Computed values

PmP2O6Br (Pbcm) was studied in r²SCAN+rVV10, where its ρ_calc equals 4.32 g/cc and its decomposition energy (negative if stable) equals 57 meV atom⁻¹.
Within r2SCAN meta-GGA, CaPtGa2O5 (Pnma) is found to have a ρ_calc of 6.43 g/cc, a decomposition energy (negative if stable) of 244 meV atom⁻¹ and a cohesive energy of the solid of 4.87 eV atom⁻¹.
Ru2Ge (Pnma) was studied in r2SCAN meta-GGA, where its ρ_calc equals 11.06 g/cc, its decomposition energy (negative if stable) equals 98 meV atom⁻¹, its cohesive energy of the solid equals 5.57 eV atom⁻¹ and its total density of states (TDOS) at EF equals 0.79 per eV per atom.
MnCo2Ga3 (P4/mmm) was studied in r2SCAN meta-GGA, where its ρ_calc equals 8.52 g/cc, its decomposition energy (negative if stable) equals 51 meV atom⁻¹, its cohesive energy of the solid equals 3.71 eV atom⁻¹ and its total density of states (TDOS) at EF equals 0.45 per eV per atom.
Within r2SCAN meta-GGA, Nb4Mn2Ge (Cmmm) is found to have a ρ_calc of 8.19 g/cc, a decomposition energy (negative if stable) of 17 meV atom⁻¹, a cohesive energy of the solid of 5.37 eV atom⁻¹ and a total density of states (TDOS) at EF of 0.66 per eV per atom.
Within r2SCAN meta-GGA, TlYNbO2 (I4/mmm) is found to have a ρ_calc of 8.03 g/cc, a decomposition energy (negative if stable) of 225 meV atom⁻¹, a cohesive energy of the solid of 5.82 eV atom⁻¹ and a total density of states (TDOS) at EF of 0.27 per eV per atom.
LiCo4CuSi2 (P4/mmm) was studied in r2SCAN meta-GGA, where its ρ_calc equals 7.35 g/cc, its decomposition energy (negative if stable) equals 79 meV atom⁻¹, its cohesive energy of the solid equals 4.44 eV atom⁻¹ and its total density of states (TDOS) at EF equals 0.46 per eV per atom.
Zn4SnO5 (Pbca) was studied in r²SCAN+rVV10, where its ρ_calc equals 5.74 g/cc, its decomposition energy (negative if stable) equals 16 meV atom⁻¹ and its cohesive energy of the solid equals 4.05 eV atom⁻¹.